Computed values

- AuPbTeF (No. 129): r²SCAN elastic stiffness constant C13 51.04 GPa, elastic stiffness constant C33 70.38 GPa, elastic stiffness constant C44 22.03 GPa, ν (Hill average) 0.352, longitudinal wave speed cL in a polycrystal 2.951 km s⁻¹, transverse acoustic velocity vT in polycrystalline form 1.411 km s⁻¹
- Gd2Pt5Si2 (No. 123): PBEsol elastic stiffness constant C13 150.4 GPa, elastic stiffness constant C33 264.3 GPa, elastic stiffness constant C44 87.17 GPa, largest atomic spin magnetic moment 6.956 μ_B, ν (Hill average) 0.346, longitudinal wave speed cL in a polycrystal 4.116 km s⁻¹
- ordered Sr0.8Ca0.2S (No. 139): WC elastic stiffness constant C13 18.98 GPa, elastic stiffness constant C33 131.4 GPa, elastic stiffness constant C44 26.83 GPa, ν (Hill average) 0.236, longitudinal wave speed cL in a polycrystal 5.452 km s⁻¹, transverse acoustic velocity vT in polycrystalline form 3.206 km s⁻¹
- SrCaIn2Al2Te8 (No. 89): PBEsol elastic stiffness constant C13 13.93 GPa, elastic stiffness constant C33 66.72 GPa, elastic stiffness constant C44 14.58 GPa, ν (Hill average) 0.257, longitudinal wave speed cL in a polycrystal 3.026 km s⁻¹, transverse acoustic velocity vT in polycrystalline form 1.730 km s⁻¹
- CsRhS2 (R3m): r²SCAN elastic stiffness constant C13 37.48 GPa, elastic stiffness constant C33 110.7 GPa, elastic stiffness constant C44 30.20 GPa, ν (Hill average) 0.272, longitudinal wave speed cL in a polycrystal 4.636 km s⁻¹, transverse acoustic velocity vT in polycrystalline form 2.594 km s⁻¹
- V2NbCo3 (P4/mmm): HSEsol (remark: doubtful: it relaxed to a cell whose proportions differ from the given one's by over 8%) elastic stiffness constant C13 143.0 GPa, elastic stiffness constant C33 327.7 GPa, elastic stiffness constant C44 121.8 GPa, largest atomic spin magnetic moment 1.831 μ_B, ν (Hill average) 0.278, longitudinal wave speed cL in a polycrystal 6.517 km s⁻¹
- IrTeBr (No. 156): vdW-DF elastic stiffness constant C13 13.48 GPa, elastic stiffness constant C33 23.98 GPa, elastic stiffness constant C44 7.04 GPa, ν (Hill average) 0.278
- RbTlSc2Se4 (No. 187): r²SCAN elastic stiffness constant C13 26.36 GPa, elastic stiffness constant C33 87.00 GPa, elastic stiffness constant C44 25.69 GPa, ν (Hill average) 0.255, longitudinal wave speed cL in a polycrystal 3.885 km s⁻¹, transverse acoustic velocity vT in polycrystalline form 2.229 km s⁻¹
- NpSb (No. 123): HSE06 (remark: doubtful: it relaxed to a cell whose proportions differ from the given one's by over 8%) elastic stiffness constant C13 37.94 GPa, elastic stiffness constant C33 113.4 GPa, elastic stiffness constant C44 27.74 GPa, largest atomic spin magnetic moment 4.024 μ_B, ν (Hill average) 0.297, longitudinal wave speed cL in a polycrystal 3.149 km s⁻¹ [experimental value: NpSb (Fm-3m): ordered moment = 2.5 μB (for Np, 4.2 K)]
- Co4Cu3 (I4/mmm): PBEsol elastic stiffness constant C13 176.7 GPa, elastic stiffness constant C33 248.0 GPa, elastic stiffness constant C44 130.3 GPa, largest atomic spin magnetic moment 1.523 μ_B, ν (Hill average) 0.316, longitudinal wave speed cL in a polycrystal 5.725 km s⁻¹
- Ca2CN2H2 (P-3m1): r²SCAN elastic stiffness constant C13 39.09 GPa, elastic stiffness constant C33 133.4 GPa, elastic stiffness constant C44 6.82 GPa, ν (Hill average) 0.361, longitudinal wave speed cL in a polycrystal 6.346 km s⁻¹, transverse acoustic velocity vT in polycrystalline form 2.955 km s⁻¹
- CrPd12Zn3 (No. 123): PBEsol elastic stiffness constant C13 164.4 GPa, elastic stiffness constant C33 224.8 GPa, elastic stiffness constant C44 80.66 GPa, largest atomic spin magnetic moment 2.540 μ_B, ν (Hill average) 0.365, longitudinal wave speed cL in a polycrystal 4.810 km s⁻¹
- Li2MgCdAs2 (P-4m2): PBEsol elastic stiffness constant C13 29.26 GPa, elastic stiffness constant C33 92.68 GPa, elastic stiffness constant C44 36.49 GPa, ν (Hill average) 0.221, longitudinal wave speed cL in a polycrystal 4.811 km s⁻¹, transverse acoustic velocity vT in polycrystalline form 2.878 km s⁻¹
- SrAuBi (No. 187): HSE06 elastic stiffness constant C13 11.55 GPa, elastic stiffness constant C33 65.01 GPa, elastic stiffness constant C44 12.19 GPa, ν (Hill average) 0.306, longitudinal wave speed cL in a polycrystal 2.851 km s⁻¹, transverse acoustic velocity vT in polycrystalline form 1.508 km s⁻¹
- FeIr4Zn2Sn (No. 123): LDA elastic stiffness constant C13 217.2 GPa, elastic stiffness constant C33 340.8 GPa, elastic stiffness constant C44 130.0 GPa, largest atomic spin magnetic moment 3.121 μ_B, magnetocrystalline anisotropy energy (positive for an easy axis) -0.739 meV per atom, uniaxial magnetocrystalline anisotropy constant Ku (positive for easy axis) -8.561 MJ/m³
- SrAgBi (No. 187): PBEsol elastic stiffness constant C13 13.76 GPa, elastic stiffness constant C33 56.22 GPa, elastic stiffness constant C44 13.78 GPa, ν (Hill average) 0.289, longitudinal wave speed cL in a polycrystal 3.050 km s⁻¹, transverse acoustic velocity vT in polycrystalline form 1.662 km s⁻¹
- Nb2Sn (No. 139): PBEsol elastic stiffness constant C13 112.2 GPa, elastic stiffness constant C33 289.5 GPa, elastic stiffness constant C44 91.97 GPa, ν (Hill average) 0.280, longitudinal wave speed cL in a polycrystal 5.575 km s⁻¹, transverse acoustic velocity vT in polycrystalline form 3.081 km s⁻¹
- VPd6In (No. 123): PBEsol elastic stiffness constant C13 153.4 GPa, elastic stiffness constant C33 266.6 GPa, elastic stiffness constant C44 98.34 GPa, largest atomic spin magnetic moment 0.188 μ_B, ν (Hill average) 0.316, longitudinal wave speed cL in a polycrystal 5.176 km s⁻¹
- SrEu3Mg4 (P4/mmm): HSE06 elastic stiffness constant C13 15.15 GPa, elastic stiffness constant C33 30.03 GPa, elastic stiffness constant C44 20.27 GPa, largest atomic spin magnetic moment 7.143 μ_B, ν (Hill average) 0.222, longitudinal wave speed cL in a polycrystal 3.210 km s⁻¹
- HgGeTe (P3m1): r2SCAN+rVV10 elastic stiffness constant C13 17.61 GPa, elastic stiffness constant C33 30.46 GPa, elastic stiffness constant C44 15.94 GPa, ν (Hill average) 0.247, longitudinal wave speed cL in a polycrystal 2.234 km s⁻¹, transverse acoustic velocity vT in polycrystalline form 1.294 km s⁻¹
- Cs2SCl4Br2 (No. 139): PBEsol elastic stiffness constant C13 8.26 GPa, elastic stiffness constant C33 16.12 GPa, elastic stiffness constant C44 7.70 GPa, ν (Hill average) 0.261, longitudinal wave speed cL in a polycrystal 2.386 km s⁻¹, transverse acoustic velocity vT in polycrystalline form 1.357 km s⁻¹
- Kr (No. 194): HSE06+D3 elastic stiffness constant C13 0.68 GPa, elastic stiffness constant C33 3.13 GPa, elastic stiffness constant C44 0.74 GPa, ν (Hill average) 0.261
- LiNaAl2Se4 (I-42m): r²SCAN elastic stiffness constant C13 28.09 GPa, elastic stiffness constant C33 59.42 GPa, elastic stiffness constant C44 8.06 GPa, ν (Hill average) 0.362
- Rb2SnBr2I2 (No. 139): PBEsol elastic stiffness constant C13 5.79 GPa, elastic stiffness constant C33 26.21 GPa, elastic stiffness constant C44 2.52 GPa, ν (Hill average) 0.329, longitudinal wave speed cL in a polycrystal 2.400 km s⁻¹, transverse acoustic velocity vT in polycrystalline form 1.211 km s⁻¹